Li3AlP2 [P-4m2] by r2SCAN+rVV10 → mass per unit volume 1.92 g/cm3, atomisation energy per atom 3.43 eV atom⁻¹ [expt.: Li3AlP2 (orthorhombic): density 1.9 g/cm³]
orthorhombic GeS [Pnma] by r2SCAN+rVV10 → mass per unit volume 4.12 g/cm3, formation energy with respect to competing phases 20 meV per atom, atomisation energy per atom 3.85 eV atom⁻¹ [expt.: density 4.24 g/cm³ (single crystal, 298 K), cohesive energy 715 kJ/mol (heats of formation)]
Cu2HgSnS4 [I-42m] by r2SCAN → mass per unit volume 5.59 g/cm3, formation energy with respect to competing phases 4 meV per atom, atomisation energy per atom 3.30 eV atom⁻¹, D(EF) 0.00 per eV per atom [expt.: density 5.66 g/cm³ (tetragonal, from X-ray cell)]
Cs2IBrF2 [I4mm] by r2SCAN → mass per unit volume 4.29 g/cm3, formation energy with respect to competing phases 47 meV per atom, atomisation energy per atom 2.92 eV atom⁻¹
SbBO3 [Pc] by rev-vdW-DF2 → mass per unit volume 4.03 g/cm3, formation energy with respect to competing phases 90 meV per atom
BaGeF6 [R-3m] by r2SCAN+rVV10 → mass per unit volume 4.97 g/cm3, formation energy with respect to competing phases -125 meV per atom, atomisation energy per atom 4.87 eV atom⁻¹ [expt.: density 4.56 g/cm³]
Ni2PdBe3 [P4/mmm] by PBEsol → mass per unit volume 7.37 g/cm3, D(EF) 0.31 per eV per atom
W2B [I4/m] by r2SCAN → mass per unit volume 17.08 g/cm3, atomisation energy per atom 7.64 eV atom⁻¹, D(EF) 0.52 per eV per atom [expt.: W2B (tetragonal, I4/mcm): density 17.09 g/cm³ (theoretical density)]
Na2PdCl4 [C2/m], no spin by r2SCAN → mass per unit volume 2.86 g/cm3
Sc2HfSe4 [Pm] by r2SCAN+rVV10 → mass per unit volume 6.29 g/cm3, formation energy with respect to competing phases 30 meV per atom, atomisation energy per atom 5.48 eV atom⁻¹, D(EF) 0.30 per eV per atom
tetragonal LaOCl [P4/nmm] by r2SCAN+D4 → mass per unit volume 5.42 g/cm3, formation energy with respect to competing phases -215 meV per atom [expt.: density 5.41 g/cm³]
YSiB3O8 [P21/c] by r2SCAN → mass per unit volume 3.73 g/cm3, formation energy with respect to competing phases -4 meV per atom, atomisation energy per atom 6.84 eV atom⁻¹
KH3F4 [R3] by r2SCAN → mass per unit volume 1.60 g/cm3
CsCdF3 [P63/mmc] by r2SCAN → mass per unit volume 4.64 g/cm3, formation energy with respect to competing phases 173 meV per atom, atomisation energy per atom 3.43 eV atom⁻¹ [expt.: CsCdF3 (perovskite (cubic), Pm-3m): density 5.639 g/cm³ (298 K, X-ray)]
KBa2AgO4 [P4/mmm] by r2SCAN+rVV10 → mass per unit volume 5.77 g/cm3, formation energy with respect to competing phases 37 meV per atom, atomisation energy per atom 4.36 eV atom⁻¹
Nb2NO6F [Cm] by r2SCAN → mass per unit volume 4.09 g/cm3, atomisation energy per atom 5.68 eV atom⁻¹